[r2SCAN] Ru3PtAl4 (Pmmm), 99Ru Mössbauer spectrum: mean isomer shift against Ru metal = -0.44 mm/s
[r²SCAN+U] hexagonal Fe2CuAgO4 (#187): electron density of states mass = 8.8 m_e, effective density of conduction states at 300 K = 6.5e+20 per cm³, distance to the next conduction band of its spin = 0.00 eV, hole mass = 4.1 m_e, hole density of states mass = 9.6 m_e, effective density of valence states at 300 K = 7.5e+20 per cm³
[r²SCAN+rVV10] triclinic C17H23Cl2N3O2Zn (#1): gap slope with pressure = -82.1 meV/GPa, computed gap slope with log volume = 0.87 eV, computed least direct gap slope with log volume = 0.37 eV, hydrostatic bulk modulus = 10.6 GPa
[r2SCAN] orthorhombic Al2AuCu5 (#55): electrons per atom (filled shells, Cu 3d) = 9.8, band centre from the Fermi level (filled shells, Cu 3d) = -3.41 eV, electrons per atom (filled shells, Au 5d) = 9.6, band centre from the Fermi level (filled shells, Au 5d) = -5.84 eV, electrons per atom (filled shells, Al 3p) = 2.7, band centre from the Fermi level (filled shells, Al 3p) = -4.20 eV
[r²SCAN+U] triclinic PuCuF6 (#2): mean Bader charge (Cu) = 1.47 e, mean Bader charge (Pu) = 2.78 e, mean Bader charge (F) = -0.71 e
[r2SCAN] tetragonal FeMnBaAs2 (#119): volume = 22.4 Å³/atom
[HSE06] Mo3SeCl7 (Cm): sizes of the largest moments within atomic spheres (Mo) = 1.88 μB
[r2SCAN] orthorhombic Fe2TaB (#63): sizes of spin moments (with spin-orbit coupling, Fe) = 1.88 μB
[r2SCAN] orthorhombic ZnCuSb2 (#38): mean Bader basin volume (Cu) = 15.4 Å³, mean Bader basin volume (Zn) = 15.2 Å³, mean Bader basin volume (Sb) = 29.2 Å³
[r²SCAN+rVV10] tetragonal Bi3InBa2Li4 (#115): net spin moment (with spin-orbit coupling) = 0.90 μB per formula unit
[r2SCAN] Ba2Au4GaSi3 (P-4m2): elastic constant (C11) = 131 GPa, elastic constant (C12) = 46.6 GPa, elastic constant (C13) = 65.5 GPa, elastic constant (C33) = 117 GPa, elastic constant (C44) = 51.3 GPa, elastic constant (C66) = 29.3 GPa
[r²SCAN+rVV10] K2PmInCl6 (R3): volume = 33.0 Å³/atom
[r2SCAN] tetragonal Os2GdLaP2O2 (#99): computed band gap = 0.00 eV
[r2SCAN] Sc5Pd2 (Cccm): states at the Fermi level per eV per atom of its element (Sc 3d) = 0.81, states at the Fermi level per eV per atom of its element (Pd 4d) = 0.12
[r2SCAN] orthorhombic Pd3AgO6 (#65): unscreened plasma energy of free electrons = 1.85 eV, least unscreened plasma energy over polarisations = 1.49 eV, lowest plasmon = 8.37 eV, sunlight absorbed by an opaque piece = 57 %, daylight through a 10 nm film = 29 %, width of hyperbolic range = 0.06 eV
[r2SCAN] tetragonal AgLaSr2 (#99): magnetisation = 0.049 T, spin polarisation at Fermi level = 8 %